Formula  Symmetry  Functional  Inverse range of the screening [Å⁻¹]
Ca3BN3  P4/mmm, No. 123  a fit to the RPA's screening (on r²SCAN's bands)  1.34
ZrMgN2  P3m1, No. 156  a fit to the RPA's screening (on r²SCAN's bands)  1.37
tetragonal CsN3  -  a fit to the RPA's screening (on r²SCAN's bands)  1.27
Hg2SiSe4  I-42m, No. 121  a fit to the RPA's screening (on r²SCAN's bands)  1.18
CaZn(AsO4)(OH)  P212121  a fit to the RPA's screening (on r²SCAN's bands)  1.43
MgAl2GeN4  I-42m  a fit to the RPA's screening (on r²SCAN's bands)  1.39
Al2BeSiN4  I-42m, No. 121  a fit to the RPA's screening (on r²SCAN's bands)  1.44
AgZn2AlSe4  I-42m  a fit to the RPA's screening (on r²SCAN's bands)  1.21
PbGeTeO6  P312, No. 149  a fit to the RPA's screening (on r²SCAN's bands)  1.36
CuAu-I ordered In0.5Ga0.5As  P-4m2, No. 115  a fit to the RPA's screening (on r²SCAN's bands)  1.19
pyrite-type ZnSe2  Pa-3, No. 205  a fit to the RPA's screening (on r²SCAN's bands)  1.27
Zr3Ca2O8  C2/m, No. 12  a fit to the RPA's screening (on r²SCAN's bands)  1.38